Compound  Space group  Case  Theory  Remark  Result
tungsten disilicide  I4/mmm  Bi in solid solution, rich limits set by the pure elements or spontaneous vacancies, ignoring other compounds  DFT (r2SCAN)  this method missed its lab check; may not be converged with the cell's size; this route is in doubt  equilibrium activation energy of diffusion by Si vacancies, from its most stable site (W-rich) 1.40 eV; equilibrium activation energy of diffusion by Si vacancies, from its most stable site (Si-rich) 1.87 eV
NbSi2  P6222  dissolved Be, rich limits set by the pure elements or spontaneous vacancies, ignoring other compounds  RPBE on r²SCAN geometries  the same calculation in r2SCAN missed its lab check  equilibrium activation energy of diffusion by Si vacancies, from its most stable site (Nb-rich) 2.41 eV; equilibrium activation energy of diffusion by Si vacancies, from its most stable site (Si-rich) 3.20 eV
nickel monosilicide  Pnma  K in solid solution, rich limits set by the pure elements or spontaneous vacancies, ignoring other compounds  DFT (r2SCAN)  this method missed its lab check; this route is in doubt  equilibrium activation energy of diffusion by Si vacancies, from its most stable site (Ni-rich) 0.88 eV; equilibrium activation energy of diffusion by Si vacancies, from its most stable site (Si-rich) 1.83 eV
RuSi  Pm-3m  dissolved Cr, rich limits set by the pure elements or spontaneous vacancies, ignoring other compounds  PBEsol on r²SCAN geometries  the same calculation in r2SCAN missed its lab check  equilibrium activation energy of diffusion by Si vacancies, from its most stable site (Ru-rich) 3.99 eV; equilibrium activation energy of diffusion by Si vacancies, from its most stable site (Si-rich) 6.76 eV
TiSi2  Cmcm  dissolved Sb, rich limits set by the pure elements or spontaneous vacancies, ignoring other compounds  RPBE on r²SCAN geometries  the same calculation in r2SCAN missed its lab check  equilibrium activation energy of diffusion by Si vacancies, from its most stable site (Ti-rich) 0.39 eV; equilibrium activation energy of diffusion by Si vacancies, from its most stable site (Si-rich) 1.07 eV
titanium monosilicide  Pnma  Mg in solid solution, rich limits set by the pure elements or spontaneous vacancies, ignoring other compounds  PBEsol on r²SCAN geometries  the same calculation in r2SCAN missed its lab check; this route is in doubt  equilibrium activation energy of diffusion by Si vacancies, from its most stable site (Ti-rich) 4.13 eV; equilibrium activation energy of diffusion by Si vacancies, from its most stable site (Si-rich) 7.95 eV
nickel disilicide  Fm-3m  K in solid solution, rich limits set by the pure elements or spontaneous vacancies, ignoring other compounds  PBEsol on r²SCAN geometries  the same calculation in r2SCAN missed its lab check  equilibrium activation energy of diffusion by Si vacancies, from its most stable site (Ni-rich) 0.48 eV; equilibrium activation energy of diffusion by Si vacancies, from its most stable site (Si-rich) 1.15 eV